DFT results

r2SCAN with HSE06 band edges run on CdSiAsP (Cc, no. 9), P-site O finished: zero-phonon transition energy for hole capture by the q = -1 defect = 0.97 eV, Franck-Condon shift d_FC for capture of a hole by a center of charge -1 = 0.57 eV, average phonon energy for hole capture in charge state -1 = 18 meV, classical barrier for nonradiative hole capture in charge state -1 = 0.07 eV
HSE06 run on lithium hafnate (C2/c, no. 15), Hf-site Mn (remark: further charges may be stable) finished: (+/0) donor level above the valence band = 0.12 eV, (+/0) donor level below the conduction band = 5.90 eV, (0/-) acceptor level above the valence band = 2.66 eV, (0/-) acceptor level below the conduction band = 3.35 eV, (-/2-) double acceptor level above the valence band = 3.62 eV, (-/2-) double acceptor level below the conduction band = 2.40 eV
HSE06 run on beta-silicon nitride, O interstitial finished: metastable (0/-) acceptor level above the valence band = 2.54 eV, metastable (0/-) acceptor level below the conduction band = 3.24 eV
r2SCAN+rVV10 run on copper titanium fluoride Cu2TiF8 (C2/m, no. 12) finished: χ (monolayer) = 6.30 eV, monolayer thickness excluding van der Waals radii = 2.50 Å, interlayer d-spacing of the bulk = 3.54 Å, shortest interatomic distance between layers = 2.51 Å